Simulation summary

C5 Ta4 Ti1 (space group Immm, orthorhombic), (010) facet, 8.8 Å slab by PBEsol -> work function 3.6 eV
Ge2 Pd3 Si1 Ti3 (space group P-62m, hexagonal), (10-10) facet, 22.6 Å slab by HSE06 (remark: doubtful: it includes the strain energy of another functional's geometry) -> surface energy 2.1 J/m²
Ni3 W1 Zn2 (space group P4/mmm, tetragonal), (101) facet, 10.3 Å slab by HSE06 -> calculated band gap 0.0 eV
Sr2Zn3O5, (010) film, about 8 Å thick (on the ordered crystal's own axes), with Cd for the outermost Zn by HSE06 -> calculated smallest direct gap 2.689 eV
B2 CaPd, (110) facet, 14.7 Å slab by r2SCAN -> mean distance to the nearest neighbour 2.949 Å, distance between the film's outermost nuclei 12.67 Å, shortest distance between two atoms 2.872 Å
Ba2 I2 S1 (space group C2/m, monoclinic) by rVV10 (remark: doubtful) -> electron effective mass 0.78 electron masses
Ir1 Rh1 Si2 Zn4 (space group P-6m2, hexagonal), (11-20) facet, 4.0 Å slab by PBEsol -> work function 4.8 eV
Ir1 O6 Sr4 (space group R-3c, rhombohedral) by r2SCAN+D3(BJ)-ATM -> largest spin moment on one atom 0.514 μB
Rh2CuSi (space group Fm-3m) by HISS -> density of states within about 0.4 eV of the Fermi level 0.233 states/eV per atom
As1 Be26 Te27 (space group F-43m, cubic) by HSEsol -> largest spin moment on one atom 0.191 μB
Ag1 Ga1 Se3 Zn1 (space group Cm, monoclinic) by GW (G0W0 from r2SCAN) -> calculated widest gap near the Fermi level 1.118 eV, calculated gap between filled and empty levels 1.118 eV
Ca1 Ga2 Ni1 (space group Cmcm, orthorhombic), (001) facet, 10.3 Å slab by r2SCAN+rVV10 -> density of states within about 0.2 eV of the Fermi level 0.499 states/eV per atom